Q: What does GGA-PBEsol give for Zn2TaN3 (Cmc2_1, No. 36) (temperature: 300, grain: 20)?
A: The phonon thermal conductivity κ_ph in the best heat-conducting direction at 300 K (Boltzmann transport, PBEsol functional) is 23.57 W m⁻¹ K⁻¹, the smallest principal value of the PBEsol BTE lattice thermal conductivity tensor at 300 K is 20.73 W m⁻¹ K⁻¹, the lattice thermal conductivity anisotropy κ_max/κ_min at 300 K (PBEsol, BTE) is 1.14, the average κ_L at 300 K without isotope scattering (PBEsol, phonon BTE) is 22.87 W m⁻¹ K⁻¹, the average phonon linewidth-to-frequency ratio at 300 K from the Boltzmann transport equation with PBEsol is 0.8 % and the phonon mean free path at 50% cumulative lattice thermal conductivity at 300 K (BTE, PBEsol) is 117.5 nm.

Q: What does GGA-PBEsol give for Th2N2ClF (P4/nmm) (temperature: 300)?
A: The phonon thermal conductivity κ_ph in the best heat-conducting direction at 300 K (Boltzmann transport, PBEsol functional) is 7.95 W m⁻¹ K⁻¹, the κ_L along the lowest-κ_L direction (PBEsol, 300 K) is 1.25 W m⁻¹ K⁻¹, the PBEsol lattice thermal conductivity anisotropy κ_max/κ_min at 300 K is 6.4, the average κ_L at 300 K without isotope scattering (PBEsol, phonon BTE) is 5.75 W m⁻¹ K⁻¹, the average phonon linewidth-to-frequency ratio at 300 K from the Boltzmann transport equation with PBEsol is 2.2 % and the phonon mean free path at 50% cumulative lattice thermal conductivity at 300 K (BTE, PBEsol) is 8.5 nm.

Task: estimate the GGA-PBEsol result for indium fluoride (R-3c, No. 167) (temperature: 300).
Answer: phonon thermal conductivity κ_ph in the best heat-conducting direction at 300 K (Boltzmann transport, PBEsol functional) 4.89 W m⁻¹ K⁻¹, κ_L along the lowest-κ_L direction (PBEsol, 300 K) 3.30 W m⁻¹ K⁻¹, PBEsol lattice thermal conductivity anisotropy κ_max/κ_min at 300 K 1.5, average κ_L at 300 K without isotope scattering (PBEsol, phonon BTE) 3.83 W m⁻¹ K⁻¹, average phonon linewidth-to-frequency ratio at 300 K from the Boltzmann transport equation with PBEsol 4.8 % and phonon mean free path at 50% cumulative lattice thermal conductivity at 300 K (BTE, PBEsol) 12.3 nm

Q: What does GGA-PBEsol give for CaZrO3 (R3c) (temperature: 300)?
A: The phonon thermal conductivity κ_ph in the best heat-conducting direction at 300 K (Boltzmann transport, PBEsol functional) is 8.16 W m⁻¹ K⁻¹, the average κ_L at 300 K without isotope scattering (PBEsol, phonon BTE) is 8.11 W m⁻¹ K⁻¹, the PBEsol-BTE ratio of four-phonon to total scattering for heat-transporting modes at T = 300 K is 5 % and the phonon mean free path at 50% cumulative lattice thermal conductivity at 300 K (BTE, PBEsol) is 42.2 nm.

Q: What does GGA-PBEsol give for NaTa(BO3)2 (R-3, No. 148) (temperature: 300)?
A: The phonon thermal conductivity κ_ph in the best heat-conducting direction at 300 K (Boltzmann transport, PBEsol functional) is 6.91 W m⁻¹ K⁻¹, the average κ_L at 300 K without isotope scattering (PBEsol, phonon BTE) is 5.21 W m⁻¹ K⁻¹, the PBEsol-BTE ratio of four-phonon to total scattering for heat-transporting modes at T = 300 K is 13 % and the phonon mean free path at 50% cumulative lattice thermal conductivity at 300 K (BTE, PBEsol) is 23.1 nm.

Q: What does GGA-PBEsol give for ThNCl (P4/nmm) (temperature: 300)?
A: The phonon thermal conductivity κ_ph in the best heat-conducting direction at 300 K (Boltzmann transport, PBEsol functional) is 10.79 W m⁻¹ K⁻¹, the smallest principal value of the PBEsol BTE lattice thermal conductivity tensor at 300 K is 1.99 W m⁻¹ K⁻¹, the lattice thermal conductivity anisotropy κ_max/κ_min at 300 K (PBEsol, BTE) is 5.43, the average κ_L at 300 K without isotope scattering (PBEsol, phonon BTE) is 7.92 W m⁻¹ K⁻¹, the average phonon linewidth-to-frequency ratio at 300 K from the Boltzmann transport equation with PBEsol is 1.7 % and the interband tunnelling share of κ_lat at 300 K (Boltzmann equation, PBEsol functional) is 2 %.

Task: estimate the GGA-PBEsol result for SrTa2S4 (Imm2, No. 44) (temperature: 300).
Answer: phonon thermal conductivity κ_ph in the best heat-conducting direction at 300 K (Boltzmann transport, PBEsol functional) 11.46 W m⁻¹ K⁻¹, κ_L along the lowest-κ_L direction (PBEsol, 300 K) 3.59 W m⁻¹ K⁻¹, PBEsol lattice thermal conductivity anisotropy κ_max/κ_min at 300 K 3.2, average κ_L at 300 K without isotope scattering (PBEsol, phonon BTE) 8.30 W m⁻¹ K⁻¹, average phonon linewidth-to-frequency ratio at 300 K from the Boltzmann transport equation with PBEsol 0.6 % and phonon mean free path at 50% cumulative lattice thermal conductivity at 300 K (BTE, PBEsol) 41.5 nm

Task: estimate the GGA-PBEsol result for tetragonal lanthanum fluoride selenide (temperature: 300).
Answer: phonon thermal conductivity κ_ph in the best heat-conducting direction at 300 K (Boltzmann transport, PBEsol functional) 4.22 W m⁻¹ K⁻¹, κ_L along the lowest-κ_L direction (PBEsol, 300 K) 3.85 W m⁻¹ K⁻¹, PBEsol lattice thermal conductivity anisotropy κ_max/κ_min at 300 K 1.1, average κ_L at 300 K without isotope scattering (PBEsol, phonon BTE) 4.13 W m⁻¹ K⁻¹, average phonon linewidth-to-frequency ratio at 300 K from the Boltzmann transport equation with PBEsol 2.5 % and phonon mean free path at 50% cumulative lattice thermal conductivity at 300 K (BTE, PBEsol) 16.3 nm

Q: What does GGA-PBEsol give for Sm2O2Te (I4/mmm) (temperature: 300)?
A: The phonon thermal conductivity κ_ph in the best heat-conducting direction at 300 K (Boltzmann transport, PBEsol functional) is 7.85 W m⁻¹ K⁻¹, the average κ_L at 300 K without isotope scattering (PBEsol, phonon BTE) is 6.26 W m⁻¹ K⁻¹, the PBEsol-BTE ratio of four-phonon to total scattering for heat-transporting modes at T = 300 K is 14 % and the phonon mean free path at 50% cumulative lattice thermal conductivity at 300 K (BTE, PBEsol) is 11.2 nm.

Task: estimate the GGA-PBEsol result for NaAlSi2S6 (Cc, No. 9) (temperature: 300).
Answer: phonon thermal conductivity κ_ph in the best heat-conducting direction at 300 K (Boltzmann transport, PBEsol functional) 1.24 W m⁻¹ K⁻¹, average κ_L at 300 K without isotope scattering (PBEsol, phonon BTE) 0.87 W m⁻¹ K⁻¹, PBEsol-BTE ratio of four-phonon to total scattering for heat-transporting modes at T = 300 K 28 % and phonon mean free path at 50% cumulative lattice thermal conductivity at 300 K (BTE, PBEsol) 4.5 nm

Q: What does GGA-PBEsol give for Ba2LaGaO5 (Ima2, No. 46) (temperature: 300)?
A: The phonon thermal conductivity κ_ph in the best heat-conducting direction at 300 K (Boltzmann transport, PBEsol functional) is 1.31 W m⁻¹ K⁻¹, the average κ_L at 300 K without isotope scattering (PBEsol, phonon BTE) is 1.21 W m⁻¹ K⁻¹, the PBEsol-BTE ratio of four-phonon to total scattering for heat-transporting modes at T = 300 K is 13 % and the phonon mean free path at 50% cumulative lattice thermal conductivity at 300 K (BTE, PBEsol) is 8.4 nm.

Q: What does GGA-PBEsol give for YAB (YAB) (R32, No. 155) (temperature: 300)?
A: The phonon thermal conductivity κ_ph in the best heat-conducting direction at 300 K (Boltzmann transport, PBEsol functional) is 9.85 W m⁻¹ K⁻¹, the average κ_L at 300 K without isotope scattering (PBEsol, phonon BTE) is 9.04 W m⁻¹ K⁻¹, the PBEsol-BTE ratio of four-phonon to total scattering for heat-transporting modes at T = 300 K is 8 %, the phonon mean free path at 50% cumulative lattice thermal conductivity at 300 K (BTE, PBEsol) is 16.0 nm, the lattice thermal conductivity along the a axis at 300 K from the Boltzmann transport equation with the PBEsol functional is 8.57 W m⁻¹ K⁻¹ and the κ_L along b at 300 K (BTE, PBEsol) is 8.57 W m⁻¹ K⁻¹.
Experiment gives it a thermal conductivity of 11.891 W/(m K) (single crystal, along a).

Task: estimate the GGA-PBEsol result for sulvanite-type copper niobium selenide (temperature: 300).
Answer: phonon thermal conductivity κ_ph in the best heat-conducting direction at 300 K (Boltzmann transport, PBEsol functional) 6.01 W m⁻¹ K⁻¹, smallest principal value of the PBEsol BTE lattice thermal conductivity tensor at 300 K 6.01 W m⁻¹ K⁻¹, lattice thermal conductivity anisotropy κ_max/κ_min at 300 K (PBEsol, BTE) 1.00, average κ_L at 300 K without isotope scattering (PBEsol, phonon BTE) 6.11 W m⁻¹ K⁻¹, average phonon linewidth-to-frequency ratio at 300 K from the Boltzmann transport equation with PBEsol 1.3 % and phonon mean free path at 50% cumulative lattice thermal conductivity at 300 K (BTE, PBEsol) 85.1 nm

Q: What does GGA-PBEsol give for CoNbO4 (I4_1md, No. 109) (temperature: 300)?
A: The phonon thermal conductivity κ_ph in the best heat-conducting direction at 300 K (Boltzmann transport, PBEsol functional) is 11.10 W m⁻¹ K⁻¹, the smallest principal value of the PBEsol BTE lattice thermal conductivity tensor at 300 K is 9.44 W m⁻¹ K⁻¹, the lattice thermal conductivity anisotropy κ_max/κ_min at 300 K (PBEsol, BTE) is 1.18, the average κ_L at 300 K without isotope scattering (PBEsol, phonon BTE) is 10.56 W m⁻¹ K⁻¹, the average phonon broadening relative to frequency (PBEsol, T = 300 K) is 1.6 % and the interband tunnelling share of κ_lat at 300 K (Boltzmann equation, PBEsol functional) is 4 %.

Task: estimate the GGA-PBEsol result for TaBO4 (I41/amd) (temperature: 300, grain: 20).
Answer: phonon thermal conductivity κ_ph in the best heat-conducting direction at 300 K (Boltzmann transport, PBEsol functional) 52.27 W m⁻¹ K⁻¹, smallest principal value of the PBEsol BTE lattice thermal conductivity tensor at 300 K 43.17 W m⁻¹ K⁻¹, lattice thermal conductivity anisotropy κ_max/κ_min at 300 K (PBEsol, BTE) 1.21, average κ_L at 300 K without isotope scattering (PBEsol, phonon BTE) 46.35 W m⁻¹ K⁻¹, average phonon linewidth-to-frequency ratio at 300 K from the Boltzmann transport equation with PBEsol 0.7 % and interband tunnelling share of κ_lat at 300 K (Boltzmann equation, PBEsol functional) 1 %

Q: What does GGA-PBEsol give for Cs2RbSbO3 (P213) (temperature: 300)?
A: The phonon thermal conductivity κ_ph in the best heat-conducting direction at 300 K (Boltzmann transport, PBEsol functional) is 0.50 W m⁻¹ K⁻¹, the average κ_L at 300 K without isotope scattering (PBEsol, phonon BTE) is 0.50 W m⁻¹ K⁻¹, the PBEsol-BTE ratio of four-phonon to total scattering for heat-transporting modes at T = 300 K is 22 % and the phonon mean free path at 50% cumulative lattice thermal conductivity at 300 K (BTE, PBEsol) is 12.2 nm.